- In2AlGaO6 in R3: r2SCAN+D4 (remark: doubtful: it includes the strain energy of another functional's geometry) energy of mixing from InGaO3 and InAlO3 in the R3c structure 3.753 meV/atom